Calculated properties

formula & system & functional & shortest phosphorus–silicon distance, from the molecule to the surface [Å] \\
\hline
clean silicon (100) surface with p(2×2) ordering of buckled dimers & (tert-butyl)phosphine adsorbed, supercell area of 1.18 nm² & r2SCAN+rVV10 & 2.29 \\